non-SCC DFTB+LJ (tight binding) run on w-BN (P63mc) (remark: doubtful: it includes the strain energy of another functional's geometry) finished: energy relative to the P63/mmc structure = 391.4 meV/atom
WC run on cubic FeTe (ferrous telluride) (Fm-3m) (remark: not the ground state; doubtful: it includes the strain energy of another functional's geometry) finished: energy relative to the P63/mmc structure = 347.7 meV/atom